Q: What does PBE0-D3(BJ)//ωB97X-D3(BJ) give for the gas-phase dissociative electron attachment e⁻ + pyrrolidine → C4H8N (SMILES [CH]1CCCN1) + H⁻ (remark: not checked against measurements)?
A: The thermochemical threshold at 0 K is 3.04 eV.

Task: estimate the ωB97M-V//ωB97X-D3(BJ) result for the electron-impact fragmentation of CuH2 gas into the cation CuH⁺ and the atomic anion H⁻ (remark: not checked against measurements).
Answer: thermochemical threshold at 0 K 9.92 eV

Q: What does ωB97M-V//ωB97X-D3(BJ) give for the gas-phase electron-impact dissociative ionization CoBr3 + e⁻ → Br⁺ + CoBr2 + 2e⁻ (remark: not checked against measurements)?
A: The thermochemical threshold at 0 K is 12.73 eV.

Q: What does B2GP-PLYP-D3(BJ)//ωB97X-D3(BJ) give for the gas-phase dissociative ionization e⁻ + SiH(NHtBu) → Si(NHtBu) + H⁺ + 2 e⁻ (remark: not checked against measurements)?
A: The thermochemical threshold at 0 K is 16.70 eV.